Simulation summary

Ca<sub>Al</sub>-Y<sub>Al</sub> in 2H-AlN (charge +1, spin 1, about Cs symmetry, nucleus: N with 4 Al at 1.85 to 1.90 Å, 2.79 Å from the atom with the most spin, mean of 2 alike) was studied in PBEsol on HSE06 geometries, where its a<sub>iso</sub>(¹⁴N) equals 1.19 MHz, its nitrogen-14 anisotropic hyperfine parameter (A∥ − a)/2 equals 2.02 MHz and its integrated spin magnetization in the atom's Voronoi volume equals 0.076 electrons.

A vanadium-for-B substitution in c-BN (charge 0, spin 1, about Td symmetry, nucleus: N with 3 B at 1.52 Å and 1 V at 1.83 Å, 1.83 Å from the atom with the most spin, mean of 4 alike) was studied in HSE06, where its a<sub>iso</sub>(¹⁴N) equals -3.63 MHz, its nitrogen-14 anisotropic hyperfine parameter (A∥ − a)/2 equals -0.31 MHz, its ¹⁴N nuclear quadrupole coupling constant equals -2.22 MHz, its η<sub>Q</sub> equals 0.00, its integrated spin magnetization in the atom's Voronoi volume equals 0.016 electrons and its PAW-sphere s spin population of the atom equals -0.003 electrons.

Within PBEsol on HSE06 geometries, In on Ga's site next to Mn on Ga's site in wurtzite GaN [P63mc] (charge 0, spin 2, about Cs symmetry, nucleus: N with 3 Ga at 1.94 Å and 1 Mn at 2.03 Å, 2.03 Å from the atom with the most spin) is found to have an a<sub>iso</sub>(¹⁴N) of 3.25 MHz, a nitrogen-14 anisotropic hyperfine parameter (A∥ − a)/2 of 0.72 MHz, a ¹⁴N nuclear quadrupole coupling constant of -1.03 MHz and an integrated spin magnetization in the atom's Voronoi volume of 0.092 electrons.